DFT results

Formula & Case & Theory & Electron affinity [eV] \\
\hline
molybdenum(IV) sulfide (MoS₂) & sheet, in-plane ε_xx = ε_yy = +1.6% & DFT (PBE) & 4.5 \\